First-principles data

A C atom (in C8H26HfN4; bonded to 3 H and N; one of 8 alike) of reacted Hf(NMe2)4 (turned into C8H26HfN4 (with H2 from the slab, on O)) on AlN(0001) slab with a mixed top termination of 75% Al–OH and 25% Al–H2O (coverage 1.00 per nm²) was studied in PBEsol ΔSCF on r2SCAN+rVV10 geometries (remark: not checked against measurements; the slab has an unscreened polarization field; the surface is metastable, as it has a lower form; other products may be lower), where its C 1s CLS referenced to C bonded to 3 H and N in free Hf(NMe2)4, average of 8 like atoms equals 0.58 eV.
Within r2SCAN ΔSCF on r2SCAN+rVV10 geometries, a C atom (bonded to 2 F and C) of intact adsorbed hexafluorobutadiene on pristine MgO (100) facet (coverage 0.71 per nm²) (remark: not checked against measurements; at best metastable, as a reacted form is lower; less sure, as electrons probably drifted into a level that the hole pulls down) is found to have a C 1s XPS chemical shift referenced to the C atom bonded to C and 2 F in the free C4F6 molecule of -2.09 eV and a final-state contribution to the C 1s core-level shift relative to C bonded to 2 F and C in gas-phase C4F6 of -0.79 eV.
Within HSE06 ΔSCF on r2SCAN+rVV10 geometries, a C atom (bonded to 3 H and Ga, and to Hf of the surface) of intact adsorbed GaMe3 on amorphous HfO2 with a surface fluorine density of 6.7 nm⁻² (coverage 0.84 per nm²) (remark: not checked against measurements; one small patch, and a learned potential made the glass; the surface is metastable, as it has a lower form) is found to have a shift in carbon 1s binding energy from that of carbon bonded to 3 H and Ga in trimethylgallium vapour of -0.16 eV.
Within RPBE ΔSCF on r2SCAN+rVV10 geometries, a C atom (bonded to 2 H and 2 C; one of 2 alike) of intact adsorbed BuSH on bare Cu(111) (coverage 1.14 per nm²) (remark: not checked against measurements; the hole is probably overscreened in this small cell) is found to have a core-level C 1s binding-energy shift (relative to C bonded to 2 H and 2 C in gaseous BuSH, the lower in binding energy of 2 such, after adding the adsorbate-free surface's work function) of -1.00 eV.
Within PBEsol ΔSCF on r2SCAN+rVV10 geometries, a C atom (bonded to 3 H and C; one of 2 alike) of intact adsorbed acetylacetone (enol) on hydroxylated hexagonal La2O3(0001) surface at a coverage of 10.0 OH nm⁻² (coverage 0.83 per nm²) (remark: not checked against measurements; one of several forms of this termination; the surface is metastable, as it has a lower form; at best metastable, as a reacted form is lower; a bond of the surface opens; a little less sure, as it converged slowly) is found to have a C 1s core-level shift relative to C bonded to 3 H and C in gas-phase Hacac, averaged over 2 such atoms of -2.42 eV.
Within PBEsol ΔSCF on r2SCAN+rVV10 geometries, a C atom (in CH3; bonded to 3 H, and to 3 Co of the surface) of the adsorbed product of the step OMe* → O* + CH3* (earlier: OMe is adsorbed alone) on adsorbate-free Co (0001) facet (coverage 1.19 per nm²) (remark: not checked against measurements; the product may have lower forms) is found to have a core-level C 1s binding-energy shift (relative to C bonded to 3 H and O in gaseous MeOH, after adding the adsorbate-free surface's work function) of -3.63 eV.
Within PBEsol ΔSCF on r2SCAN+rVV10 geometries, a C atom (bonded to 2 H, O and C; one of 3 alike) of intact adsorbed (3-aminopropyl)triethoxysilane on adsorbate-free Mo (110) facet (coverage 0.65 per nm²) (remark: not checked against measurements) is found to have a core-level C 1s binding-energy shift (relative to C bonded to 2 H, O and C in gaseous APTES, after adding the adsorbate-free surface's work function) of -0.61 eV.
Within PBEsol ΔSCF on r2SCAN+rVV10 geometries, a C atom (in a molecule with no bond to the surface; bonded to 2 H and 2 C; one of 2 alike) of intact adsorbed BuOH on α-cristobalite SiO2(101) with 4.9 single silanols per nm² (coverage 0.61 per nm²) (remark: not checked against measurements) is found to have a core-level C 1s binding-energy shift (relative to C bonded to 2 H and 2 C in gaseous BuOH, a mean over 2 such atoms) of -0.23 eV.
A C atom (in a molecule with no bond to the surface; bonded to 3 H and C; one of 4 alike) of intact adsorbed Hf(NEtMe)4 on hydroxylated α-Al2O3(0001), with 15.3 bridging OH per nm² (coverage 0.73 per nm²) was studied in r2SCAN ΔSCF on r2SCAN+rVV10 geometries (remark: not checked against measurements), where its C 1s core-level shift (CLS) relative to the C atom with 3 H and one C as nearest neighbors in the free Hf(NEtMe)4 molecule equals -0.39 eV, its initial-state part of the C 1s binding-energy shift relative to C bonded to 3 H and C in gas-phase Hf(NEtMe)4 equals 0.16 eV and its final-state part of the C 1s binding-energy shift vs. C bonded to 3 H and C in gas-phase Hf(NEtMe)4 equals -0.55 eV.
A C atom (bonded to 3 C and Pt) of intact adsorbed Pt(MeCp)Me3 on hydroxylated monoclinic ZrO2(-111) surface (4.5 bridging OH/nm²) (coverage 0.75 per nm²) was studied in PBEsol ΔSCF on r2SCAN+rVV10 geometries (remark: not checked against measurements), where its core-level C 1s binding-energy shift (relative to C bonded to 3 C and Pt in gaseous Pt(MeCp)Me3) equals -0.83 eV.
A C atom (bonded to 3 H and C; 2.3 Å above the adsorbate-free surface's top heavy atom) of intact adsorbed SiH2(NEt2)2 on pristine β-Si3N4(0001) (coverage 0.67 per nm²) was studied in r2SCAN ΔSCF on r2SCAN+rVV10 geometries (remark: not checked against measurements; the surface is metastable, as it has a lower form; partly dissociated, with a bond stretched by over 18%; at best metastable, as a reacted form is lower), where its C 1s core-level shift (CLS) relative to C bonded to 3 H and C in gas-phase SiH2(NEt2)2 equals -0.25 eV, its initial-state part of the C 1s shift (relative to C bonded to 3 H and C in gaseous SiH2(NEt2)2) equals 0.74 eV and its final-state (screening) part of the C 1s shift (relative to C bonded to 3 H and C in gaseous SiH2(NEt2)2) equals -0.99 eV.
A C atom (in a molecule with no bond to the surface; bonded to 3 H and Si; 1.5 Å above the adsorbate-free surface's top heavy atom) of intact adsorbed SiMe3(OMe) on (2×2)-O_hcp/Ru(0001) at θ_O = 0.25 (coverage 0.99 per nm²) was studied in r2SCAN ΔSCF on r2SCAN+rVV10 geometries (remark: not checked against measurements), where its core-level C 1s binding-energy shift (relative to C bonded to 3 H and Si in gaseous SiMe3(OMe), after adding the adsorbate-free surface's work function) equals -0.80 eV, its initial-state part of the C 1s shift (relative to C bonded to 3 H and Si in gaseous SiMe3(OMe), after adding the adsorbate-free surface's work function) equals 1.70 eV and its final-state (screening) part of the C 1s shift (relative to C bonded to 3 H and Si in gaseous SiMe3(OMe), after adding the adsorbate-free surface's work function) equals -2.50 eV.
A C atom (bonded to H, 2 C and Co; one of 4 alike) of intact adsorbed CoCp(CO)2 on p(2×2) asymmetric-dimer reconstruction of clean Si(100) (coverage 0.85 per nm²) was studied in HSE06 ΔSCF on r2SCAN+rVV10 geometries (remark: not checked against measurements; partly dissociated, with a bond stretched by over 18%; less sure, as electrons probably drifted into a level that the hole pulls down), where its core-level C 1s binding-energy shift (relative to C bonded to H, 2 C and Co in gaseous CoCp(CO)2) equals -1.34 eV.
A C atom (bonded to 3 H and C; one of 2 alike) of intact adsorbed Ru(EtCp)2 on pristine Si0.5Ge0.5(100) with buckled dimers in a p(2×2) arrangement (coverage 0.82 per nm²) was studied in r2SCAN ΔSCF on r2SCAN+rVV10 geometries (remark: not checked against measurements; one random arrangement of the alloy; partly dissociated, with a bond stretched by over 18%), where its core-level C 1s binding-energy shift (relative to C bonded to 3 H and C in gaseous Ru(EtCp)2) equals -0.32 eV, its initial-state part of the C 1s shift (relative to C bonded to 3 H and C in gaseous Ru(EtCp)2) equals 1.09 eV and its final-state (screening) part of the C 1s shift (relative to C bonded to 3 H and C in gaseous Ru(EtCp)2) equals -1.41 eV.
A C atom (in C2H5Zn; bonded to 2 H, C and Zn) of the adsorbed product of the step S-H* + ZnEt2 → S-ZnEt* + C2H6 on zinc-blende ZnS(110) with as many H2S as top-layer Zn, one in three dissociated to SH and H (coverage 0.82 per nm²) was studied in HSE06 ΔSCF on r2SCAN+rVV10 geometries (remark: not checked against measurements; the surface is metastable, as it has a lower form; the product may have lower forms), where its C 1s core-level shift vs. C bonded to 2 H, C and Zn in gas-phase ZnEt2 equals -2.03 eV.
A C atom (bonded to 1 H at 1.11 Å and 3 Si at 1.88 to 1.91 Å; bonded to the added H; 0.6 Å into the 4H-SiC from the interface at the Si face (0001) of 4H-SiC) at Al on Si's site with added H (charge 0; 1.5 Å into the 4H-SiC from the interface at the Si face (0001) of 4H-SiC) in a stack of nitrided SiO2 on the polar faces of 4H-SiC was studied in HSE06 ΔSCF (remark: atoms' shifts narrowly missed their lab check; one small model of the interface), where its ΔBE(C 1s) vs. the interior average of defect-free 4H-SiC equals 0.68 eV.
Within RPBE ΔSCF on r2SCAN+rVV10 geometries, a C atom (bonded to 3 H and C; 3.7 Å above the adsorbate-free surface's top heavy atom) of intact adsorbed iPrOH on pristine NiAl (110) facet (coverage 1.08 per nm²) (remark: not checked against measurements; the hole is probably overscreened in this small cell) is found to have a core-level C 1s binding-energy shift (relative to C bonded to 3 H and C in gaseous iPrOH, a mean over 2 such atoms, after adding the adsorbate-free surface's work function) of -0.46 eV.
Within HSE06 ΔSCF on r2SCAN+rVV10 geometries, a C atom (bonded to 3 H and C; one of 3 alike) of intact adsorbed dicobalt hexacarbonyl tert-butylacetylene on bare a-InGaZnO4 surface (coverage 0.86 per nm²) (remark: not checked against measurements; one small patch, and a learned potential made the glass) is found to have a core-level C 1s binding-energy shift (relative to C bonded to 3 H and C in gaseous CCTBA) of -0.13 eV.
Within all-electron r2SCAN ΔSCF on r2SCAN+rVV10 geometries, a C atom (bonded to 3 H and C; one of 3 alike) of gaseous isobutane (isolated molecule) is found to have a C 1s binding energy shift relative to C bonded to 4 H in gas-phase CH4 of -0.46 eV.
Within HSE06 ΔSCF on r2SCAN+rVV10 geometries, a C atom (in C7H18NSi, which has no bond to the surface; bonded to 3 H and Si; C-Si 1.86 Å) of reacted trimethyl(pyrrolidino)silane (turned into C7H18NSi (with H from the slab, with no bond to the surface)) on hydroxyl-covered anatase TiO2(001) with a terminal OH density of 4.7 × 10¹⁴ cm⁻² (coverage 0.78 per nm²) (remark: not checked against measurements; the real surface's full reconstruction is left out; other products may be lower) is found to have a core-level C 1s binding-energy shift (relative to C bonded to 3 H and Si in gaseous SiMe3(NC4H8)) of 1.51 eV.
S on C's site next to a vacancy of Si in 4H-SiC in P63mc (4H polytype, charge -2, on the Si site with 4 C at 1.88 to 1.89 Å and the C site with 4 Si at 1.88 to 1.90 Å, atom: C with 3 Si at 1.78 Å, 2.1 Å from the defect) was studied in HSE06 ΔSCF on r2SCAN geometries (remark: such values missed their lab check), where its C 1s BE shift referenced to the same crystallographic site in the pristine host equals -2.66 eV and its C 1s BE shift referenced to the mean over C sites in the pristine host equals -2.68 eV.
Within r2SCAN ΔSCF on r2SCAN+rVV10 geometries, a C atom (in C9H17N2Zr; bonded to 3 H and N; one of 4 alike) of the adsorbed product of the step O-H* + ZrCp(NMe2)3 → O-Zr(C5H5)(NMe2)2* + HNMe2 on Ge(100)-(2×1), with one OH and one H on each dimer, and every OH on the same side of the row (coverage 0.78 per nm²) (remark: not checked against measurements; the product may have lower forms) is found to have a C 1s core-level shift relative to C bonded to 3 H and N in gas-phase ZrCp(NMe2)3 of -0.92 eV, an initial-state part of the C 1s shift (relative to C bonded to 3 H and N in gaseous ZrCp(NMe2)3) of 0.47 eV and a core-hole screening (final-state) term of the C 1s binding energy shift w.r.t. C with 3 H and one N neighbors in gas-phase CpZr(NMe2)3 of -1.39 eV.
Within RPBE ΔSCF on r2SCAN+rVV10 geometries, a C atom (in C2H3O; bonded to 3 H and C) of reacted acetic acid (split into C2H3O (on Ta), O (on Ta) and H (on Ta)) on bare θ-TaN(0001), ending in Ta (coverage 1.12 per nm²) (remark: not checked against measurements; the surface is metastable, as it has a lower form; other products may be lower) is found to have a C 1s binding energy shift with respect to C bound to 3 H and another C in gaseous AcOH (adsorbate-free surface's work function added) of -1.78 eV.
Within RPBE ΔSCF on r2SCAN+rVV10 geometries, a C atom (bonded to 2 H, N and C; one of 2 alike) of intact adsorbed SiMe3(NEt2) on adsorbate-free W (110) facet (coverage 0.88 per nm²) (remark: not checked against measurements) is found to have a core-level C 1s binding-energy shift (relative to C bonded to 2 H, N and C in gaseous SiMe3(NEt2), after adding the adsorbate-free surface's work function) of -0.50 eV.
A C atom (in C5HF4O2; bonded to H and 2 C, and to 2 Ti of the surface) of reacted hexafluoroacetylacetone (enol) (split into C5HF4O2 (on Ti), 2 × F (on Ti) and H (on Ti)) on adsorbate-free Ti (0001) facet (coverage 0.84 per nm²) was studied in RPBE ΔSCF on r2SCAN+rVV10 geometries (remark: not checked against measurements; other products may be lower), where its core-level C 1s binding-energy shift (relative to C bonded to H and 2 C in gaseous Hhfac, after adding the adsorbate-free surface's work function) equals -2.61 eV.
A C atom (in C8H19N2Ta; bonded to 3 H and C; one of 5 alike) of the adsorbed product of the step O-H* + O-Ta(NtBu)(NEt2)2* → (O)2Ta(NtBu)(NEt2)* + HNEt2 (earlier: Ta(NtBu)(NEt2)3 binds at O-H and loses NEt2 as HNEt2) on OH-terminated amorphous Ta2O5 (4.7 OH nm⁻²) (coverage 0.79 per nm²) was studied in PBEsol ΔSCF on r2SCAN+rVV10 geometries (remark: not checked against measurements; one small patch, and a learned potential made the glass; the surface is metastable, as it has a lower form; the product may have lower forms), where its core-level C 1s binding-energy shift (relative to C bonded to 3 H and C in gaseous Ta(NtBu)(NEt2)3, C-C 1.53 Å) equals -0.63 eV.
A C atom (bonded to H, O and 2 C) of intact adsorbed iPrOH on bare GaAs(110) (coverage 0.74 per nm²) was studied in HSE06 ΔSCF on r2SCAN+rVV10 geometries (remark: not checked against measurements), where its core-level C 1s binding-energy shift relative to C bonded to H, O and 2 C in gaseous iPrOH equals -0.24 eV.
A C atom (bonded to 3 H and N; one of 8 alike) of intact adsorbed Ti(NMe2)4 on bare Al(111) (coverage 0.91 per nm²) was studied in RPBE ΔSCF on r2SCAN+rVV10 geometries (remark: not checked against measurements; partly dissociated, with a bond stretched by over 18%), where its core-level C 1s binding-energy shift (relative to C bonded to 3 H and N in gaseous Ti(NMe2)4, a mean over 8 such atoms, after adding the adsorbate-free surface's work function) equals -1.04 eV.
Within r2SCAN ΔSCF on r2SCAN+rVV10 geometries, a C atom (in CH3; bonded to 3 H, and to Ga of the surface) of reacted Pt(MeCp)Me3 (split into C8H13Pt (on Ga and N) and CH3 (on Ga)) on pristine GaN (10-10) facet (coverage 1.01 per nm²) (remark: not checked against measurements; other products may be lower) is found to have a core-level C 1s binding-energy shift (relative to C bonded to 3 H and Pt in gaseous Pt(MeCp)Me3) of -0.82 eV, an initial-state part of the C 1s shift (relative to C bonded to 3 H and Pt in gaseous Pt(MeCp)Me3) of 0.16 eV and a final-state (screening) part of the C 1s shift (relative to C bonded to 3 H and Pt in gaseous Pt(MeCp)Me3) of -0.98 eV.
Within PBEsol ΔSCF on r2SCAN+rVV10 geometries, a C atom (in C5H7O2; bonded to 3 H and C; one of 2 alike) of reacted acetylacetone (enol) (split into C5H7O2 (on Y) and H (on O)) on clean bixbyite Y2O3(111) surface (coverage 0.52 per nm²) (remark: not checked against measurements; other products may be lower) is found to have a C 1s core-level shift relative to C bonded to 3 H and C in gas-phase Hacac, averaged over 2 such atoms of -0.72 eV.